{"formula": "MoN2", "sg": "P6_3/mmc, #194", "xc": "PBEsol+DMFT", "largest lasting magnetic moment of any d shell in the paramagnetic regime [Bohr magnetons]": 0.063, "highest instantaneous on-site magnetic moment of the d electrons [Bohr magnetons]": 1.666}
{"formula": "Ti2In2N", "sg": "R-3m, #166", "xc": "PBEsol+DMFT", "largest lasting magnetic moment of any d shell in the paramagnetic regime [Bohr magnetons]": 0.130, "highest instantaneous on-site magnetic moment of the d electrons [Bohr magnetons]": 1.570, "ratio of the quasiparticle effective mass to the band mass": 1.182}
{"formula": "NiGe", "sg": "Pm-3m, #221", "xc": "PBEsol+DMFT", "largest lasting magnetic moment of any d shell in the paramagnetic regime [Bohr magnetons]": 0.044, "highest instantaneous on-site magnetic moment of the d electrons [Bohr magnetons]": 0.960, "ratio of the quasiparticle effective mass to the band mass": 1.164}
{"formula": "SrIrFeGe2", "sg": "F222, #22", "xc": "PBEsol+DMFT", "largest lasting magnetic moment of any d shell in the paramagnetic regime [Bohr magnetons]": 1.212, "highest instantaneous on-site magnetic moment of the d electrons [Bohr magnetons]": 2.064, "ratio of the quasiparticle effective mass to the band mass": 2.173}
{"formula": "linzhiite (FeSi2)", "xc": "PBEsol+DMFT", "largest lasting magnetic moment of any d shell in the paramagnetic regime [Bohr magnetons]": 0.184, "highest instantaneous on-site magnetic moment of the d electrons [Bohr magnetons]": 1.572, "ratio of the quasiparticle effective mass to the band mass": 1.346}
{"formula": "Zr3NiN", "sg": "Cmcm, #63", "xc": "PBEsol+DMFT", "largest lasting magnetic moment of any d shell in the paramagnetic regime [Bohr magnetons]": 0.048, "highest instantaneous on-site magnetic moment of the d electrons [Bohr magnetons]": 1.057, "ratio of the quasiparticle effective mass to the band mass": 1.069}
{"formula": "ZrTiNbPd", "sg": "Cmm2, #35", "xc": "PBEsol+DMFT", "largest lasting magnetic moment of any d shell in the paramagnetic regime [Bohr magnetons]": 0.166, "highest instantaneous on-site magnetic moment of the d electrons [Bohr magnetons]": 1.776, "ratio of the quasiparticle effective mass to the band mass": 1.130}
{"formula": "YRhPdZn", "sg": "F-43m, #216", "xc": "PBEsol+DMFT", "largest lasting magnetic moment of any d shell in the paramagnetic regime [Bohr magnetons]": 0.046, "highest instantaneous on-site magnetic moment of the d electrons [Bohr magnetons]": 1.094, "ratio of the quasiparticle effective mass to the band mass": 1.040}
{"formula": "Ni3Sb", "sg": "I4/mmm", "xc": "PBEsol+DMFT", "largest lasting magnetic moment of any d shell in the paramagnetic regime [Bohr magnetons]": 0.093, "highest instantaneous on-site magnetic moment of the d electrons [Bohr magnetons]": 0.966, "ratio of the quasiparticle effective mass to the band mass": 1.475}
{"formula": "AgMn2GaSe4", "sg": "I-42m, #121", "case": "in the AgCd2GaSe4 lattice", "xc": "PBEsol+DMFT", "largest lasting magnetic moment of any d shell in the paramagnetic regime [Bohr magnetons]": 4.833, "highest instantaneous on-site magnetic moment of the d electrons [Bohr magnetons]": 4.851}
{"formula": "Fe3Co2Pd", "sg": "P2/m, #10", "xc": "PBEsol+DMFT", "largest lasting magnetic moment of any d shell in the paramagnetic regime [Bohr magnetons]": 2.444, "highest instantaneous on-site magnetic moment of the d electrons [Bohr magnetons]": 2.695}
{"formula": "Fe2IrAu", "sg": "C2/m, #12", "xc": "PBEsol+DMFT", "largest lasting magnetic moment of any d shell in the paramagnetic regime [Bohr magnetons]": 2.593, "highest instantaneous on-site magnetic moment of the d electrons [Bohr magnetons]": 2.812}
{"formula": "V6Ge2P", "sg": "P-62m, #189", "xc": "PBEsol+DMFT", "largest lasting magnetic moment of any d shell in the paramagnetic regime [Bohr magnetons]": 0.316, "highest instantaneous on-site magnetic moment of the d electrons [Bohr magnetons]": 1.892, "ratio of the quasiparticle effective mass to the band mass": 1.319}
{"formula": "MoW2AlN4", "sg": "P3m1", "xc": "PBEsol+DMFT", "largest lasting magnetic moment of any d shell in the paramagnetic regime [Bohr magnetons]": 0.165, "highest instantaneous on-site magnetic moment of the d electrons [Bohr magnetons]": 1.754, "ratio of the quasiparticle effective mass to the band mass": 1.049}
{"formula": "HfAuNiCu", "sg": "Pmmm, #47", "xc": "PBEsol+DMFT", "largest lasting magnetic moment of any d shell in the paramagnetic regime [Bohr magnetons]": 0.074, "highest instantaneous on-site magnetic moment of the d electrons [Bohr magnetons]": 1.022, "ratio of the quasiparticle effective mass to the band mass": 1.082}
{"formula": "Ta2CrMn2Co", "sg": "C2/m", "xc": "PBEsol+DMFT", "largest lasting magnetic moment of any d shell in the paramagnetic regime [Bohr magnetons]": 0.373, "highest instantaneous on-site magnetic moment of the d electrons [Bohr magnetons]": 1.992, "ratio of the quasiparticle effective mass to the band mass": 1.328}